Computed values

Fe₄MnCuO₈ (space group F4̄3m), neutral Liᵢ center, supercell of 28 atoms | N12 | largest on-site spin moment: 4.017 μ_B
MgWO4 (space group C2/c), sheet, 1 layer | rev-vdW-DF2 | ΔH_f: -2.5 eV/atom